Computed values

r2SCAN+rVV10 predicts that the CoAl (11-20) surface (No. 156) (8.0 Å slab) has a density of states within about 0.2 eV of the Fermi level of 0.553 states/eV per atom, a spin polarisation near the Fermi level of -32.57 % and a largest spin moment on one atom of 1.849 μB.